Computed values

* intermetallic Zr₅Li (space group No. 123): DFT-r2SCAN density 5.708 g/cm³, mean distance to the nearest neighbour 3.128 Å, lattice constant a 3.207 Å, lattice constant c 13.10 Å, mean distance from the Li site to its 12 nearest neighbours 3.136 Å
* cesium aluminum oxide CsAlO₂ (space group No. 141): DFT-HSE06 density 4.743 g/cm³, mean distance to the nearest neighbour 2.163 Å, lattice constant a 8.130 Å, mean distance from the Cs site to its 4 nearest neighbours 3.371 Å
* intermetallic SrLa (space group No. 187): DFT-r2SCAN density 4.170 g/cm³, mean distance to the nearest neighbour 3.962 Å, lattice constant a 3.962 Å, lattice constant c 6.636 Å, mean distance from the Sr site to its 12 nearest neighbours 3.996 Å
* ordered Mg₀.₅Zn₀.₅S (space group No. 115): DFT-r2SCAN density 3.036 g/cm³, mean distance to the nearest neighbour 2.372 Å, lattice constant a 3.896 Å, lattice constant c 5.541 Å, shortest distance from Zn to another atom 2.352 Å
* AgTlSnCl5F (space group P1): DFT-r2SCAN density 4.224 g/cm³, mean distance to the nearest neighbour 2.388 Å, lattice constant a 6.482 Å, lattice constant b 6.529 Å, lattice constant c 6.542 Å, mean distance from F to its nearest neighbour 1.993 Å
* scandium indium gallium nitride Sc₃InGa₂N₆ (space group No. 47): DFT-HSE06 density 5.961 g/cm³, mean distance to the nearest neighbour 2.178 Å, lattice constant a 3.125 Å, lattice constant b 4.479 Å, lattice constant c 9.416 Å, mean distance from the Ga site to its 6 nearest neighbours 2.186 Å
* VGe₂I₆ (space group No. 12): r²SCAN+rVV10 density 5.125 g/cm³, mean distance to the nearest neighbour 2.916 Å, lattice constant a 15.51 Å, lattice constant b 4.168 Å, lattice constant c 9.956 Å, β of the conventional cell 105.4 °
* intermetallic YCo₂Ag (space group No. 123): DFT-PBEsol density 8.547 g/cm³, mean distance to the nearest neighbour 2.754 Å, lattice constant a 4.040 Å, lattice constant c 3.745 Å, mean distance from the Y site to its 12 nearest neighbours 2.789 Å
* nickel gallium germanide NiGaGe (space group No. 129): DFT-r2SCAN density 7.703 g/cm³, mean distance to the nearest neighbour 2.471 Å, lattice constant a 3.989 Å, lattice constant c 5.447 Å, mean distance from the Ga site to its 10 nearest neighbours 2.675 Å
* PdCuAsSe (space group No. 129): DFT-r2SCAN density 6.104 g/cm³, mean distance to the nearest neighbour 2.420 Å, lattice constant a 4.479 Å, lattice constant c 8.785 Å, mean distance from the Se site to its 4 nearest neighbours 2.439 Å
* BaSe₂Te (space group No. 9): DFT-PBEsol density 4.995 g/cm³, mean distance to the nearest neighbour 2.767 Å, lattice constant a 12.56 Å, lattice constant b 5.877 Å, lattice constant c 7.854 Å, β of the conventional cell 104.0 °
* W2SnS3Se3 (space group Cm): r²SCAN+D3(BJ) density 7.200 g/cm³, mean distance to the nearest neighbour 2.492 Å, lattice constant a 17.96 Å, lattice constant b 3.349 Å, lattice constant c 6.626 Å, β of the conventional cell 108.5 °
* Zr₃SiC (space group No. 221): DFT-PBEsol density 5.982 g/cm³, mean distance to the nearest neighbour 2.400 Å, lattice constant a 4.433 Å, mean distance from the Zr site to its 2 nearest neighbours 2.216 Å
* molybdenum bismuth arsenide MoBiAs (space group No. 36): DFT-r2SCAN density 10.02 g/cm³, mean distance to the nearest neighbour 2.630 Å, lattice constant a 3.356 Å, lattice constant b 12.73 Å, lattice constant c 5.892 Å, mean distance from the Bi site to its 5 nearest neighbours 2.909 Å
* intermetallic TaWNb (space group No. 38): DFT-r2SCAN density 14.76 g/cm³, mean distance to the nearest neighbour 2.791 Å, lattice constant a 3.237 Å, lattice constant b 4.618 Å, lattice constant c 13.78 Å, mean distance from the Nb site to its 8 nearest neighbours 2.820 Å
* intermetallic W₄Nb₇Mo (space group No. 139): DFT-PBEsol density 12.36 g/cm³, mean distance to the nearest neighbour 2.775 Å, lattice constant a 4.540 Å, lattice constant c 19.32 Å, mean distance from the W site to its 8 nearest neighbours 2.778 Å